We ran r2SCAN+rVV10 on Co substituting for Pt (next to 3 In and 9 Pt) in Pt5In (space group P-62m) (doped with 3.33% cobalt) and found that its near-Fermi-level density of states (DOS, window half-width ≈ 0.4 eV) is 0.861 states/eV per atom, its spin polarisation of the electronic states near the Fermi level is -10.00 %, its net spin magnetisation per cell is 3.511 μ_B and its highest spin moment of any atom is 2.270 μ_B.
When F substituting for O in CuRh2O4 (space group Fd-3m) (1 in 16) is calculated with GGA-PBEsol, the net spin magnetisation per cell is 0.000 μ_B and the highest spin moment of any atom is 0.000 μ_B.
When Zr2TiN2 (space group C2/m) is calculated with HSE, the near-Fermi-level density of states (DOS, window half-width ≈ 0.2 eV) is 0.267 states/eV per atom.
When Pd substituting for Ru in CeRuSi3 (space group I4mm) (1 in 5) is calculated with r²SCAN, the near-Fermi-level density of states (DOS, window half-width ≈ 0.4 eV) is 1.429 states/eV per atom.
When a (110) slab of ScZrRuCo (space group P4mm) (9.0-Å-thick slab) is calculated with HSE, the magnetization M is 0.19 μB per atom.
We ran GGA-PBEsol on Zr5C4N (space group Immm) and found that its near-Fermi-level density of states (DOS, window half-width ≈ 0.2 eV) is 0.178 states/eV per atom, its G_VRH is 180.8 GPa, its VRH Young's modulus is 434.7 GPa, its ν_VRH is 0.203, its polycrystalline longitudinal sound velocity is 8.407 km/s and its aggregate shear-wave velocity V_S is 5.135 km/s.
When Sc2CrH6 (space group Fm-3m) is calculated with PET-OMat-S+D3(BJ) (machine-learned potential), the lowest ω_opt(Γ) (< 0 if imaginary) is 229.0 cm-1.
When Al4InGaN2As4 (space group Cm) is calculated with r²SCAN (remark: doubtful: the cell and its end members may not have kept one structure), the enthalpy of mixing ΔH_mix from the Cm end members In5GaN2As4 and Al5GaN2As4 is 27.13 meV atom⁻¹.
We ran PET-OMat-S (machine-learned potential) on MgCd3Ge2 (space group Pn-3m) and found that its E_form is 0.02 eV per atom.
We ran HSE on Cu substituting for Zn (site 4 of 4) in Mg4Zn4S5Se3 (space group P3m1) (substitution level 1/12) (remark: doubtful: a missing or small moment may come from starting with too little spin, or none) and found that its theoretical largest energy gap near the Fermi level is 2.297 eV, its theoretical E_gap (HOMO-LUMO) is 0.000 eV, its net spin magnetisation per cell is 0.000 μ_B and its highest spin moment of any atom is 0.000 μ_B.
When the (11-20) surface of RbDyO2 (space group R-3m) (3.5 Å film) is calculated with GGA-PBEsol, the valence band maximum below the vacuum level is 2.06 eV.
When NaAgTeI6 (space group R3) is calculated with HSE06+D3, the electron effective mass is 2.35 m_e.